monoclinic ZrTiB in Cm, #8 | SevenNet-l3i5 (machine-learned potential) | bulk modulus B: 133 GPa
Nb4VRu in P4/mmm, Cu substituting for Ru, 1 in 4 | GGA-PBEsol | substitution energy E_sub: 1.58 eV
ZrVS4 in Pc | MGGAC | electronic density of states near the Fermi level (within about 0.4 eV): 0.172 states/eV per atom | spin polarization near EF: 85.47 % | maximum spin magnetic moment on a single atom: 1.335 μ_B
AgZn₂GaS₄, slab cut parallel to the (100) plane, thickness ≈ 11 Å, indexed as {110} in the underlying tetragonal cell | GGA-PBEsol | calculated lowest direct bandgap: 1.556 eV
Rb2CdZn2O4 in C2/m, (110) surface, 13.1 Å film | HSE (remark: doubtful: the cells may differ in a second way, such as a distortion that only some of them made, so their differences needn't come from the stated change) | ⟨dNN⟩: 2.131 angstrom
(010)-oriented orthorhombic InGaPAs surface in Pmm2, #25, 10.2 Å thick film | HISS (remark: doubtful: it includes the strain energy of another functional's geometry) | E_surf: 0.73 J/m^2
tetragonal MnFe₂Pd₄Ni₅ in P4mm, #99, point defect V_Ni⁰ (next to 4 Fe and 8 Pd), 48-atom supercell | r²SCAN | electronic density of states near the Fermi level (within about 0.4 eV): 0.580 states/eV per atom | spin polarization near EF: -49.64 % | M_tot per cell: 61.29 μ_B | maximum spin magnetic moment on a single atom: 3.906 μ_B
monoclinic GaAl₂Sb₃ in P2, #3 | HSEsol | calculated maximum gap around the Fermi energy: 1.197 eV | calculated HOMO-LUMO gap: 1.197 eV